First-principles data

Crystal  System  Method  Remark  Result
SiH3SiH2 adsorbed on Ru(0001) precovered with 1.9 acac per nm²  1.59 nm² cell, acac: acetylacetonate  rev-vdW-DF2  an adsorbate has partly split; an adsorbed state may be short-lived  net adsorbate charge (Bader partitioning of the electron density) 0.47 e; ΔΦ (after minus before adsorption) -0.28 eV; highest harmonic vibrational frequency of the adsorbate 2101 cm^-1
(2,4-dimethylpentadienyl)(ethylcyclopentadienyl)ruthenium adsorbed on Mo(110), with half a layer of O in threefold hollows (2×1)  adsorbed without dissociation, 0.89/nm²  r2SCAN+rVV10  -  Bader net charge on the adsorbed molecule or its fragments 0.15 e; change in surface work function due to the adsorbate -1.28 eV